Task: estimate the PET-OMAD-S (machine-learned potential) result for Nb1 Se4 Zr1 [I-4m2] (remark: without LO-TO splitting).
Answer: highest zone-center phonon 246 cm⁻¹